DFT results

| formula | space group | system | method | remark | result |
|---|---|---|---|---|---|
| tetragonal lead titanate | #99 | Ta_i defect, chemical potentials referenced to the elemental phases | rev-vdW-DF2 with HSE06 band edges | a lower state may be missing; an unsure finite-size correction; the guest may have taken a host atom's site; not checked against measurements | defect formation energy at mid-gap -0.66 eV; stable charge state q at midgap EF 5 e |
| gas-phase reaction Ni(vtms)(CO)3 → Ni(vtms)(CO)2 + CO | - | vtms: vinyltrimethylsilane | ωB97M(2)//PBE0-D3(BJ) | this method missed its lab check | BDE at 298 K 109.6 kJ/mol |
| Si(100)-(2×1), with one F on each dimer atom | - | surface Si atom (bonded to H and 3 Si; 1.5 Å below the adsorbate-free surface's top heavy atom) beside reacted SiHMe3 (split into C3H9FSi (with F from the slab, with no bond to the surface) and H (on Si)), coverage 0.85 per nm² | r²SCAN ΔSCF on r²SCAN+rVV10 geometries | its lab check passed, but had no case like this; other products may be lower | Si 2p3/2 binding energy (referenced to the vacuum level of the adsorbate-free surface, calibrated to one measured line) 105.70 eV; Si 2p3/2 relative binding energy (substrate line set to zero) 0.16 eV; initial-state Si 2p3/2 chemical shift referenced to the substrate signal -0.11 eV; Si 2p3/2 final-state shift vs. the substrate line 0.27 eV |
| a-InGaZnO4 | - | O atom (bonded to 1 In and 3 Zn; 3.07 Å from the defect) at an O vacancy holding one H (charge +1; as H on metal; the missing O was bonded to 1 In, 1 Ga and 2 Zn; nearest metals Zn at 2.1 Å, Ga at 2.1 Å, In at 2.1 Å, Zn at 2.3 Å and Zn at 3.3 Å) | HSE06 on r²SCAN geometries | such values missed their lab check; a learned potential made the glass | ¹⁷O C_Q 3.15 MHz |
| gas-phase dissociative electron attachment e⁻ + HfCl3(OiPr) → HfCl3 + OiPr⁻ | - | - | B2GP-PLYP-D3(BJ)//ωB97X-D3(BJ) | not checked against measurements | thermodynamic threshold energy at 0 K 3.84 eV |
| cyclo[C(CH2CH3)(SiCl3)CHCHCHCH] adsorbed on Ni/Si-terminated NiSi(010) (axes b < a < c) | - | - | detailed balance with unit sticking on rev-vdW-DF2 | this method missed its lab check on binding energies | log₁₀ of the desorption rate coefficient in s⁻¹ at 200 °C -2.3; log₁₀ of the desorption rate coefficient in s⁻¹ at 300 °C 1.6; log₁₀ of the desorption rate coefficient in s⁻¹ at 400 °C 4.3 |
| gas-phase reaction e + Ru(CO)4(N2) → N2⁺ + Ru(CO)4 + 2e | - | - | ωB97M-V//ωB97X-D3(BJ) | not checked against measurements | thermodynamic threshold energy at 0 K 16.25 eV |
| hcp Ru(11-22) with a flat, clean surface | - | primitive surface cell | r²SCAN + Boltzmann transport | this method missed its lab check | diffuse scattering fraction 1 - p (0 for specular scattering) 0.765; ⟨Δρ·d⟩ per surface, average over current directions, thick film 7.48 μΩ cm nm; one surface's contribution to (ρ − ρ0)d in a thick film with current along [1-100] 8.10 μΩ cm nm; one surface's contribution to (ρ − ρ0)d in a thick film with current along [11-2-3] 6.87 μΩ cm nm; surface diffuseness 1 − p of the unrelaxed structure (0 = fully specular) 0.753; surface-scattering contribution to the resistivity–thickness product per surface, thick-film limit, for fully diffuse scattering (p = 0) 9.78 μΩ cm nm |